DFT results

We ran DFT-HSE06 on the (110) surface of MgZrN2 [I41/amd] (14.1 Å film) and found that its ionization potential (IP) is 4.42 eV.
We ran r²SCAN+rVV10 on the (001) surface of FeNb2O6 [C2/m] (17.9 Å film) and found that its ionization potential (IP) is 3.66 eV.
We ran HISS on a sheet of Bi2Sb4S4Te5 (remark: doubtful) and found that its ionization potential (IP) is 5.60 eV.
When the (110) surface of Mg2C [Fm-3m] (11.5 Å film) is calculated with PBEsol+D3(BJ), the ionization potential (IP) is 4.02 eV.
We ran r²SCAN+D3(BJ) on a (100) slab of LiBaGaP2 (lithium barium gallium phosphide) [No. 12] (10.8 Å film) and found that its ionization potential (IP) is 3.27 eV.
We ran r²SCAN+D3(BJ) on a sheet of HfS2Cl2 [C2/m] (2 layers) and found that its ionization potential (IP) is 6.29 eV.
When a (110) thin film of Cs2RbScF6 (cesium rubidium scandium fluoride) (about 13 Å thick (on the ordered crystal's own axes), with H for the outermost F) is calculated with DFT-r2SCAN, the ionization potential (IP) is 4.75 eV.
We ran DFT-HSE06 on a (11-20) slab of Ca2NCl (calcium nitride chloride) [No. 194] (7.2 Å film) and found that its ionization potential (IP) is 3.68 eV.
We ran DFT (LDA) on a (100) slab of TlHF2 [No. 140] (8.8 Å film) and found that its ionization potential (IP) is 7.35 eV.
When a (101) thin film of RbIF (about 8 Å thick (on the ordered crystal's own axes)) is calculated with DFT (LDA), the ionization potential (IP) is 4.42 eV.
We ran PBEsol+D3(BJ) on a (100) slab of Cs2CaCl2I2 [No. 139] (13.5 Å film) and found that its ionization potential (IP) is 4.98 eV.
We ran SCAN on a (100) slab of LiAuS2 (lithium gold sulfide) [No. 12] (6.7 Å film) and found that its ionization potential (IP) is 6.34 eV.
We ran DFT (LDA) on the (001) surface of GeO2 [C2/m] (10.5 Å film) and found that its ionization potential (IP) is 8.59 eV.
We ran DFT-r2SCAN on the (100) surface of BaNb2O6 [Pbam] (9.1 Å film) and found that its ionization potential (IP) is 6.13 eV.
We ran DFT-HSE06 on the (110) surface of Fr2Se3 [Cmc21] (19.5 Å film) and found that its ionization potential (IP) is 4.21 eV.
We ran DFT-HSE06 on a (11-20) slab of Hf3N4 (hafnium(IV) nitride) [No. 166] (6.8 Å film) and found that its ionization potential (IP) is 4.28 eV.
We ran DFT-r2SCAN on a (10-10) slab of Sr2CaO3 (strontium calcium oxide) [No. 164] (12.3 Å film) and found that its ionization potential (IP) is 3.10 eV.
We ran mTASK on a (110) slab of MgCd2Se3 (magnesium cadmium selenide) [No. 12] (11.2 Å film) and found that its ionization potential (IP) is 4.92 eV.
We ran DFT-HSE06 on a sheet of LaHI2 and found that its ionization potential (IP) is 7.07 eV.
We ran DFT-HSE06 on a (11-20) film of BaMoF6 (about 11 Å thick (on the ordered crystal's own axes), with Cl for the outermost F) and found that its ionization potential (IP) is 7.29 eV.
When a (11-20) slab of KSrSb (potassium strontium antimonide) [No. 194] (11.5 Å film) is calculated with DFT-PBEsol, the ionization potential (IP) is 2.77 eV.
We ran optB88-vdW on a (110) slab of Mg2Si3O8 [No. 12] (4.7 Å film) and found that its ionization potential (IP) is 8.18 eV.
We ran DFT (LDA) on the (111) surface of vacancy-ordered double perovskite Cs2SnBr6 [Fm-3m] (18.7 Å film) and found that its ionization potential (IP) is 6.42 eV.
When the (010) surface of Al2O3 [P21/c] (6.0 Å film) is calculated with DFT-r2SCAN, the ionization potential (IP) is 7.85 eV.